Crystal & Symmetry & Case & Theory & Remark & Result \\
\hline
gas-phase reaction Hf(NEtMe)4 + NH3 → Hf(NH2)(NEtMe)3 + HNEtMe & - & - & ωB97M-V//PBE0-D3(BJ) & not checked against measurements & reaction enthalpy at 298 K 3.9 kJ/mol; Gibbs energy of reaction at 298 K and 1 bar -11 kJ/mol; Gibbs energy of reaction at 500 K and 1 bar -22 kJ/mol; Gibbs energy of reaction at 700 K and 1 bar -34 kJ/mol \\
HCl(ads) → Cl(ads) + H(ads) over Rh(111) at 7.9 nm⁻² CO precoverage & - & slab cell with a surface area of 1.01 nm² & RPBE//rev-vdW-DF2 & not checked against measurements & reaction energy (each species adsorbed separately) -0.72 eV \\
β-Si3N4(0001) with 6.0 OH/nm² and 6.0 NH/nm² & - & reaction Ru(acac)2(CO)2 → Ru(acac)2(CO)* + CO (Ru(acac)2(CO)2 = bis(acetylacetonato)dicarbonylruthenium), in-plane cell area 1.50 nm² & optB88-vdW//r2SCAN+rVV10 & not checked against measurements; the slab has a lower form & reaction energy (from the separated reactants to the adsorbed products) 0.05 eV; reaction energy (from the separated reactants to the separated products) 0.31 eV; desorption energy of the gaseous product 0.26 eV \\
amorphous mixed oxide of indium, gallium and zinc in the atomic proportions 1:3:6 & - & O atom (bonded to 4 Zn; 3.78 Å from the defect) at an O vacancy holding one H (charge -1; as H on metal; the missing O was bonded to 2 Ga and 2 Zn; nearest metals Ga at 1.3 Å, Zn at 1.8 Å, Zn at 2.0 Å, Zn at 3.1 Å and Ga at 3.6 Å) & HSE06 on r2SCAN geometries & such values missed their lab check; a learned potential made the glass; metals trap two of the electrons, and in HSE06 such forms are almost never as stable as charge +1; includes a lasting rearrangement of the glass & quadrupole coupling C_Q of ¹⁷O 1.91 MHz \\
HfZrO4 & Pc & Ga on Hf's site, polar orthorhombic phase, Hf and Zr in alternate (001) planes, charge 0, spin 1/2, about C1 symmetry, nucleus: Zr with 7 O at 2.01 to 2.36 Å, 2.36 Å from the atom with the most spin & PBEsol on HSE06 geometries & a lower, rearranged state exists; the isotropic part is numerically unsure by about 3 MHz; the isotropic part lacks core polarization & isotropic ⁹¹Zr hyperfine coupling a 4.70 MHz \\
α-quartz SiO2 & - & complex formed by a B-on-Si substitution and a F-on-O substitution, charge -1, spin 1/2, about C1 symmetry, nucleus: F with 1 B at 1.48 Å, part of the defect, 2.1 Å from the atom with the most spin & DD-PBE0 on HSE06 geometries & this charge is never the stable one & isotropic ¹⁹F hyperfine coupling a 1048 MHz; axial ¹⁹F hyperfine coupling b (A∥ = a + 2b) 119 MHz; net spin on the atom (in its Voronoi cell) 0.106 electrons \\
GaN(10-10), with one F on each top Ga and one H on each top N & - & - & r2SCAN on r2SCAN+rVV10 geometries & - & electronic dielectric constant (in the middle of a thin slab, along its normal) 5.3 \\
hydroxylated α-Al2O3(0001), with 15.3 bridging OH per nm² & - & O atom (in C3H8AlO2; bonded to H and Al) of the adsorbed product of the step O-AlMe(OiPr)* + H2O → O-Al(OH)(OiPr)* + CH4 (earlier: AlMe2(OiPr) monomer binds at O-H and loses Me as CH4), coverage 0.73 per nm² & PBEsol ΔSCF on r2SCAN+rVV10 geometries & its lab check passed, but had no case like this; the product may have lower forms & core-level O 1s binding energy (from the vacuum level of the adsorbate-free surface, calibrated to one measured line) 535.33 eV; core-level O 1s binding-energy shift (relative to the substrate's own line) 0.99 eV \\
gas-phase negative ion formation via e⁻ + C6F12O → CF3CF2C(O)C(CF3)2 + F⁻ & - & parent molecule: perfluoro(2-methyl-3-pentanone) & ωB97M-V//ωB97X-D3(BJ) & not checked against measurements & thermochemical threshold energy at 0 K 1.10 eV \\
vacant O site near the boundary between non-crystalline Al2O3 and non-crystalline In3GaZn2O8 & - & 0.4 Å into the amorphous Al2O3 from interface 2, total charge +2, reaction: H in the O vacancy + H on a nearby anion → the vacancy + H2 & r2SCAN & one path at one site in one model; only H's modes are counted; not checked against measurements & zero-point correction to the forward barrier (with hydrogen) -0.148 eV; zero-point correction to the forward barrier (with deuterium) -0.105 eV; zero-point correction to the reverse barrier (with hydrogen) -0.033 eV; zero-point correction to the reverse barrier (with deuterium) -0.023 eV; zero-point correction to the reaction energy (with hydrogen) -0.116 eV; zero-point correction to the reaction energy (with deuterium) -0.082 eV \\
Mo (110), bare & - & reaction [C6H5N]H* + SiH2(NEt2)2 → [C6H5N]SiH2(NEt2)* + HNEt2 (SiH2(NEt2)2 = bis(diethylamino)silane) at a full inhibitor layer of aniline (bound by aniline → C6H6N* + ½ H2; 2.6 per nm²), 1.54 nm² slab cell, gas phase at 10 Pa & transition-state theory on optB88-vdW//r2SCAN+rVV10 & not checked against measurements; an unconfirmed saddle; with estimated vibrations & log10 of the net rate per site in s⁻¹, ignoring competing reactions (150 °C) -12.3; log10 of the net rate per site in s⁻¹, ignoring competing reactions (250 °C) -10.6; log10 of the net rate per site in s⁻¹, ignoring competing reactions (350 °C) -9.4 \\
aqueous reaction H15FSi10 (SMILES F[SiH]1[SiH]2[SiH2][SiH]3[SiH2][SiH]([SiH2]2)[SiH2][SiH]1[SiH2]3) + H2O2 → H15FOSi10 (SMILES F[SiH]1O[SiH]2[SiH2][SiH]3[SiH2][SiH]([SiH2]2)[SiH2][SiH]1[SiH2]3) + H2O & - & undissociated species, c = 1 mol/L, pure H2O as implicit solvent only & r2SCAN-D4/SMD//B3LYP-D4 & checked against only a few measurements & Gibbs energy of reaction at 25 °C -489.6 kJ/mol \\